* Au2BaF12 (#115): r2SCAN+rVV10 electrons per atom (filled shells, Ba 5p) 6.0, band centre from the valence band top (filled shells, Ba 5p) -9.42 eV, electrons per atom (filled shells, Au 5d) 7.9, band centre from the valence band top (filled shells, Au 5d) -5.17 eV, electrons per atom (filled shells, F 2p) 5.5, band centre from the valence band top (filled shells, F 2p) -2.23 eV
* Cu4Pd3Hf2 (#12): DFT (r2SCAN) permittivity at 633 nm (ε1) 7.5, permittivity at 633 nm (ε2) 18
* Cu4RhNi (#123): DFT (r2SCAN) magnetisation 0.13 T, spin polarisation at Fermi level -22 %
* GaIrLi2 (#216): DFT (r2SCAN) colour CIELAB (L*) 84, colour CIELAB (a*) -2, colour CIELAB (b*) 5, colour CIELAB (C*) 5